DFT results

CoNiGeSi [#11] was studied in LDA (remark: doubtful: it includes the strain energy of another functional's geometry), where its E_form equals -0.51 eV per atom. Within PBEsol, the orthorhombic TiNiSi (001) surface (thickness t = 10.4 Å) is found to have a D(E) averaged from about 0.2 eV below to about 0.2 eV above E_F of 0.830 states/eV per atom. Within PET-OMat-S (machine-learned potential), a neutral Te antisite on the Pt site in 1T-PtTe2 (Te-rich environment, 27 atoms per supercell) is found to have a formation enthalpy of 0.70 eV. Within PET-MAD-S 1.6 (machine-learned potential), CuPt-ordered InP0.5As0.5 is found to have an E_form of -0.37 eV per atom. the alpha-Ta2C (11-20) surface (thickness t = 7.7 Å) was studied in PBEsol, where its WF equals 3.68 eV. Zn substituting for Al in Ga3Al2N5 [I-4m2] (25% Zn) was studied in PBEsol (remark: doubtful), where its total magnetization of the cell equals 0.271 μB and its maximum local spin moment equals 0.038 μB. Within GFN1-xTB (tight binding), GeSi5C5Sn [#156] is found to have a D(E) averaged from about 0.4 eV below to about 0.4 eV above E_F of 0.106 states/eV per atom. Within PBEsol, In2GaAlP4 [Pm] is found to have a density of 4.106 g cm⁻³, an average nearest-neighbor distance of 2.405 Å, an a of 6.934 Å, a b of 4.005 Å, a cell parameter along the c axis of 6.951 Å and a cell angle beta (conventional cell) of 109.4 °. Within PBE, the Sr2HfSnO6 (100) surface [#87] (thickness t = 5.8 Å) is found to have an ionization energy of 5.34 eV. In2GaAlSe4S2 [#1] was studied in PBE, where its average distance from S to its 4 nearest neighbors equals 2.617 Å. Within LDA, the YP (001) surface [#225] (thickness t = 16.8 Å) is found to have a surface energy per unit area of 0.93 J m⁻². Within HSE06, a (11-20)-oriented film of ZnSe (thickness ≈ 8 Å) is found to have an EA of 3.42 eV.